| formula | symmetry | case | functional | remark | result |
|---|---|---|---|---|---|
| InRhF6 | R-3, #148 | point defect Co_Rh, 1 out of 4 | PBEsol+DMFT | - | maximum long-time d-shell magnetic moment in the paramagnetic phase 2.856 Bohr magnetons; maximum instantaneous local moment of a d shell 2.879 Bohr magnetons |
| PtInF6 | P-1, #2 | point defect H_i^{×}, 32-site supercell, all Δμ = 0 relative to the elemental phases | r2SCAN meta-GGA | doubtful: it includes the strain energy of another functional's geometry | defect formation enthalpy ΔHf -1.14 eV |
| RbMnSe2 | I-4m2 | - | MACE-MPA-0 (machine-learned potential) | - | volume 29.1 Å3/atom |
| Pd7ZnAs2Te2 | C2/m | Pt substituting for Pd (6-fold site), 1 in 28 | r2SCAN meta-GGA | - | substitution energy E_sub -0.13 eV |